DFT results

| Crystal | Symmetry | Theory | Mean atomic volume [Å³/atom] |
|---|---|---|---|
| tetragonal CaMgPd₆ | P4/mmm | PET-MAD-S 1.6 (machine-learned potential) | 16.1 |
| rhombohedral AsBaBiO₆Sr | R3 | hybrid DFT (HSE06) | 14.0 |